Computed values

Ga(CH3)3/GaSb(110) (clean surface), coverage 0.63 per nm², intact
functional: r2SCAN+rVV10
remark: at best metastable, as a reacted form is lower in r2SCAN+rVV10
shortest bond length between an Ga atom of the adsorbate and an Sb atom of the surface: 2.86 Å
largest Ga-C bond length change, adsorbed minus free molecule: 0.087 Å